Computed values

Q: What does DFT-r2SCAN give for WPd6Au in P4/mmm?
A: The W 5d PDOS at EF (states/eV/W atom) is 0.88, the Pd 4d PDOS at EF (states/eV/Pd atom) is 0.20 and the Au 5d PDOS at EF (states/eV/Au atom) is 0.20.